Computed values

Q: What does DFT-PBEsol give for In11S16 in R-3m?
A: The crystal density is 4.70 g/cm3, the E_compound − E_competing phases is 27 meV per atom and the DOS at the Fermi level is 0.12 per eV per atom.

Task: estimate the r2SCAN+rVV10 result for GeIrTe in P213.
Answer: crystal density 10.86 g/cm3, E_compound − E_competing phases 247 meV per atom, cohesive energy of the solid 4.90 eV per atom and DOS at the Fermi level 0.83 per eV per atom

Q: What does r2SCAN+U give for Cs2RbFeF6 in Fm-3m?
A: The crystal density is 4.40 g/cm3 and the E_compound − E_competing phases is -27 meV per atom.

Q: What does r2SCAN+rVV10 give for Tl2CaSiO4 in C2221?
A: The crystal density is 6.36 g/cm3, the E_compound − E_competing phases is 90 meV per atom and the cohesive energy of the solid is 5.15 eV per atom.

Q: What does DFT-r2SCAN give for CaCu2Ga8 in I4/mmm?
A: The crystal density is 6.26 g/cm3, the E_compound − E_competing phases is 8 meV per atom, the cohesive energy of the solid is 3.21 eV per atom and the DOS at the Fermi level is 0.26 per eV per atom.

Q: What does DFT-r2SCAN give for ordered Mn5Ge1.5Si1.5 in P-62m?
A: The crystal density is 6.65 g/cm3, the E_compound − E_competing phases is 13 meV per atom, the cohesive energy of the solid is 3.89 eV per atom and the DOS at the Fermi level is 0.37 per eV per atom.

Task: estimate the DFT-r2SCAN result for Hf2CO2 in P-3m1.
Answer: crystal density 11.42 g/cm3, E_compound − E_competing phases 166 meV per atom and cohesive energy of the solid 7.75 eV per atom

Q: What does DFT-r2SCAN give for ScTi4C4O in P4/nmm?
A: The crystal density is 4.78 g/cm3, the E_compound − E_competing phases is 14 meV per atom, the cohesive energy of the solid is 7.06 eV per atom and the DOS at the Fermi level is 0.24 per eV per atom.

Q: What does DFT-r2SCAN give for RuBe2Si in Fm-3m?
A: The crystal density is 5.92 g/cm3, the E_compound − E_competing phases is 497 meV per atom, the cohesive energy of the solid is 4.66 eV per atom and the DOS at the Fermi level is 0.50 per eV per atom.

Task: estimate the DFT-r2SCAN result for Gd2O3 in Ia-3.
Answer: crystal density 7.64 g/cm3, E_compound − E_competing phases -473 meV per atom and cohesive energy of the solid 7.03 eV per atom
When Gd2O3 (Ia-3) is measured, the density is 7.407 g/cm³ (body-centred cubic, 288 K).

Task: estimate the DFT-r2SCAN result for Li5AuB6C6 in R-3m.
Answer: crystal density 4.25 g/cm3, cohesive energy of the solid 5.55 eV per atom and DOS at the Fermi level 0.014 per eV per atom

Task: estimate the DFT-r2SCAN result for TmTa3B8 in P6/mmm.
Answer: crystal density 11.53 g/cm3, E_compound − E_competing phases 28 meV per atom and DOS at the Fermi level 0.19 per eV per atom

Task: estimate the DFT-r2SCAN result for La6Al6Sn36Sb11 in P-3m1.
Answer: crystal density 5.48 g/cm3, E_compound − E_competing phases 29 meV per atom, cohesive energy of the solid 3.56 eV per atom and DOS at the Fermi level 0.10 per eV per atom

Q: What does DFT-PBEsol give for layered perovskite La2Ti2O7 in P21?
A: The crystal density is 5.87 g/cm3 and the E_compound − E_competing phases is -26 meV per atom.
Measurements on it find a density of 5.78 g/cm³ (monoclinic layered perovskite, theoretical density from unit cell).

Q: What does DFT-r2SCAN give for Zn2PdO3 in P42/mmc?
A: The crystal density is 6.55 g/cm3, the E_compound − E_competing phases is 23 meV per atom and the cohesive energy of the solid is 3.86 eV per atom.

Q: What does DFT-r2SCAN give for ScGe in Cmcm?
A: The crystal density is 5.12 g/cm3, the E_compound − E_competing phases is -41 meV per atom, the cohesive energy of the solid is 4.85 eV per atom and the DOS at the Fermi level is 0.47 per eV per atom.

Q: What does DFT-r2SCAN give for Mn6MoO12 in R-3?
A: The crystal density is 5.27 g/cm3, the E_compound − E_competing phases is 77 meV per atom and the cohesive energy of the solid is 5.12 eV per atom.

Task: estimate the DFT-r2SCAN result for Li2SnSe2Cl2 in R-3m.
Answer: crystal density 3.59 g/cm3, E_compound − E_competing phases 34 meV per atom and cohesive energy of the solid 3.34 eV per atom

Task: estimate the DFT-r2SCAN result for La9Cu4Pd5O18 in P4/mmm.
Answer: crystal density 7.68 g/cm3, E_compound − E_competing phases 317 meV per atom, cohesive energy of the solid 5.61 eV per atom and DOS at the Fermi level 0.24 per eV per atom

Task: estimate the DFT-r2SCAN result for Mg31ZnO32 in Pm-3m.
Answer: crystal density 3.71 g/cm3, E_compound − E_competing phases 3 meV per atom and cohesive energy of the solid 5.20 eV per atom

Task: estimate the DFT-r2SCAN result for Li2O2 in C2/m.
Answer: crystal density 2.17 g/cm3 and cohesive energy of the solid 3.71 eV per atom
Measurements on Li2O2 (P63/mmc) find a density of 2.297 g/cm³.

Task: estimate the DFT-r2SCAN result for Ga8ON7 in P3m1.
Answer: crystal density 5.99 g/cm3, E_compound − E_competing phases 115 meV per atom, cohesive energy of the solid 4.37 eV per atom and DOS at the Fermi level 0.08 per eV per atom

Q: What does DFT-r2SCAN give for In2Se3 in P63mc?
A: The crystal density is 5.82 g/cm3, the E_compound − E_competing phases is 34 meV per atom and the cohesive energy of the solid is 3.13 eV per atom.
Experimentally, In2Se3 (phase not stated) has a density of 5.7 g/cm³ and a cohesive energy of 3.05 eV per atom (heats of formation).

Q: What does r2SCAN+rVV10 give for GeAsSe in P-3m1?
A: The crystal density is 5.50 g/cm3, the E_compound − E_competing phases is 49 meV per atom, the cohesive energy of the solid is 3.43 eV per atom and the DOS at the Fermi level is 0.03 per eV per atom.
Experiment gives GeAsSe (orthorhombic) a density of 5.03 g/cm³ (calculated from X-ray cell).